Simulation summary

WPt12In3 (space group P4/mmm) by DFT (r2SCAN) → shear modulus G 79.2 GPa, modulus of elasticity in tension 213 GPa, Poisson's coefficient ν 0.35, theoretical density 18.6 g/cm^3, bulk modulus (K) 230 GPa, A^U 0.24
Na5Hf2F13 (space group C2/m) by DFT (r2SCAN) → shear modulus G 24.1 GPa, modulus of elasticity in tension 62.5 GPa, Poisson's coefficient ν 0.30, theoretical density 4.55 g/cm^3, bulk modulus (K) 51.9 GPa, A^U 0.78
WF5 (space group C2/c) by r2SCAN+U+rVV10 → shear modulus G 17.0 GPa, modulus of elasticity in tension 41.9 GPa, Poisson's coefficient ν 0.23, theoretical density 5.88 g/cm^3, bulk modulus (K) 22.5 GPa, A^U 1.7
AuSbO3 (space group C2/m) by DFT (r2SCAN) → shear modulus G 27.5 GPa, modulus of elasticity in tension 73.8 GPa, Poisson's coefficient ν 0.34, theoretical density 7.87 g/cm^3, bulk modulus (K) 73.1 GPa, A^U 6.3